Computed values

| crystal | space group | case | functional | remark | result |
|---|---|---|---|---|---|
| near-interface regular Al–O bond, a-Al2O3 on a-InGaZnO4 | - | 0.8 Å into the amorphous Al2O3 from interface 2, total charge 0, reaction: Al-O + H2 → Al-H + H-O | r2SCAN | one path at one site in one model; a doubtful saddle; no saddle lies above both ends; only H's modes are counted; not checked against measurements | zero-point energy contribution to the forward reaction barrier for hydrogen (¹H) 0.011 eV; ZPE correction to the forward barrier (D) 0.008 eV; ΔE_ZPE,rev (H) 0.000 eV; zero-point vibrational energy correction to the reverse activation barrier, deuterium isotope 0.000 eV; zero-point energy correction to the reaction energy, with hydrogen 0.011 eV; ZPE(final state) − ZPE(initial state), D isotope 0.008 eV |
| LaPtIn intermetallic | #189 | relaxed using the r2SCAN functional | PBEsol + Boltzmann transport with a constant mean free path | the same calculation in r2SCAN missed its lab check | ordinary Hall coefficient for B ∥ a and ωcτ ≪ 1 at 295 K (RH < 0 for electrons) 0.510 ×10⁻¹⁰ m³/C; ordinary Hall resistivity per unit field ρH/B at 295 K for weak B along c (negative for electron-like conduction) 5.83 ×10⁻¹⁰ m³/C; ordinary Hall coefficient R0 in the weak-field limit at 295 K, averaged over directions (negative for electron-like carriers) 2.28 ×10⁻¹⁰ m³/C |